DFT results

Calculations on NaMg$_2$Pd$_2$Pt [P4/mmm] (element: Na) with r2SCAN meta-GGA yield a binding energy E$_b$ of the least strongly bound sodium atom of 1.24 eV, a voltage to remove the most loosely bound sodium atom of 1.24 V, an effective volume of the most weakly bound Na atom of 7.2 Å³ and a change in total magnetization of the cell upon extraction of one sodium atom of 0.00 μ_B.